First-principles data

SG4 predicts that F substituting for O (3-fold site) in SrCu2O3 (space group Cmmm) (5.56% F) has a DOS near E$_F$ (about ±0.4 eV) of 0.320 states/eV per atom.
HSEsol predicts that a sheet of Cr2Se2ClI (space group Pmm2) (1 layer) (remark: doubtful) has an ionization potential (IP) of 6.69 eV.
BEEF-vdW gives V$_\text{Na}^{0}$ in NaTi$_2$O$_4$ (sodium titanium oxide) (space group Fd-3m) (28-site supercell, all Δμ = 0 relative to the elemental phases) (remark: doubtful: it includes the strain energy of another functional's geometry) an E$_{form}$ of 1.52 eV.
GGA-PBEsol predicts that Pt substituting for Au (site 3 of 4) in Au9CuIn2 (space group P4/mmm) (1 in 18) has a DOS near E$_F$ (about ±0.4 eV) of 0.325 states/eV per atom.